First-principles data

crystal  symmetry  system  theory  remark  result
α-hexacelsian (Al2BaSi2O8)  -  electrons in the conduction band  r2SCAN with spin–orbit coupling  -  Seebeck coefficient at 600 K (doping 1e+18 per cm³) -494 μV/K; Seebeck coefficient at 600 K (doping 1e+19 per cm³) -298 μV/K; Seebeck coefficient at 600 K (doping 1e+20 per cm³) -124 μV/K
monoclinic La4N2Se2S  C2/m  electrons in the conduction band  HSE06 with spin–orbit coupling  -  Seebeck coefficient at 600 K (doping 1e+18 per cm³) -630 μV/K; Seebeck coefficient at 600 K (doping 1e+19 per cm³) -432 μV/K; Seebeck coefficient at 600 K (doping 1e+20 per cm³) -235 μV/K; Seebeck coefficient at 600 K (doping 1e+21 per cm³) -64 μV/K
monoclinic TiAl2CaO6  C2/c  electrons in the conduction band  HSE06 with spin–orbit coupling  The electrons are so heavy that they may hop rather than move in bands, which the calculation assumes  Seebeck coefficient at 600 K (doping 1e+18 per cm³) -821 μV/K; Seebeck coefficient at 600 K (doping 1e+19 per cm³) -623 μV/K; Seebeck coefficient at 600 K (doping 1e+20 per cm³) -424 μV/K; Seebeck coefficient at 600 K (doping 1e+21 per cm³) -225 μV/K
CaZn2F6  C2/m  electrons  HSE06 with spin–orbit coupling  -  Seebeck coefficient at 600 K (doping 1e+18 per cm³) -506 μV/K; Seebeck coefficient at 600 K (doping 1e+19 per cm³) -310 μV/K; Seebeck coefficient at 600 K (doping 1e+20 per cm³) -133 μV/K
triclinic Ta2InBiO8  P-1  valence-band holes  r2SCAN with spin–orbit coupling  The holes are so heavy that they may hop rather than move in bands, which the calculation assumes  Seebeck coefficient at 600 K (doping 1e+18 per cm³) 792 μV/K; Seebeck coefficient at 600 K (doping 1e+19 per cm³) 594 μV/K; Seebeck coefficient at 600 K (doping 1e+20 per cm³) 395 μV/K; Seebeck coefficient at 600 K (doping 1e+21 per cm³) 195 μV/K
orthorhombic AgLaBaTeS2  Cmcm  electrons in the conduction band  HSE06 with spin–orbit coupling  -  Seebeck coefficient at 600 K (doping 1e+18 per cm³) -576 μV/K; Seebeck coefficient at 600 K (doping 1e+19 per cm³) -378 μV/K; Seebeck coefficient at 600 K (doping 1e+20 per cm³) -187 μV/K; Seebeck coefficient at 600 K (doping 1e+21 per cm³) -49 μV/K
tetragonal NbTe4  P4/mcc  valence-band holes  HSE06 with spin–orbit coupling  -  Seebeck coefficient at 600 K (doping 1e+18 per cm³) -11 μV/K; Seebeck coefficient at 600 K (doping 1e+19 per cm³) -12 μV/K; Seebeck coefficient at 600 K (doping 1e+20 per cm³) -12 μV/K; Seebeck coefficient at 600 K (doping 1e+21 per cm³) -15 μV/K
cubic ordered AlSb0.25As0.75  P-43m  valence-band holes  HSE06 with spin–orbit coupling  -  Seebeck coefficient at 600 K (doping 1e+18 per cm³) 574 μV/K; Seebeck coefficient at 600 K (doping 1e+19 per cm³) 378 μV/K; Seebeck coefficient at 600 K (doping 1e+20 per cm³) 197 μV/K; Seebeck coefficient at 600 K (doping 1e+21 per cm³) 81 μV/K